interstitial nitrogen just below the molybdenum (111) surface, the most weakly bound atom of an adsorbed layer of 5.8 N atoms/nm² (3 per cell), with the others left on the surface, most stable site up to 2.15 Å deep by rev-vdW-DF2 -> N vibrational frequency (lowest of three modes, frozen lattice) 420 cm^-1, vibrational wavenumber of N in the frozen host (intermediate mode of three) 518 cm^-1, largest of the three nitrogen vibration frequencies in the rigid-lattice approximation 656 cm^-1